Simulation summary

hexagonal AlBNAs [P6̄m2, #187] | PBE+D3(BJ) | energy of formation -0.12 eV per atom
tetragonal ordered Mg₀.₈Zn₀.₂O [I4/m, #87] | PBE | energy of formation -2.41 eV per atom